{"compound": "gas-phase silylation Nb((CH3)3CN)(N(CH3)2)3 + SiH4 → Nb((CH3)3CN)(N(CH3)2)2(SiH3) + HN(CH3)2", "method": "ωB97X-D3(BJ)", "new Nb–Si bond length in the first product [Å]": 2.62, "Nb-Si Mayer BO (bond formed, product 1)": 0.87, "Hirshfeld charge of Nb in the first product [e]": 0.67, "length of the new hydrogen–nitrogen bond in the second reaction product [Å]": 1.01, "Mayer bond order of the new H-N bond in the second product": 0.98}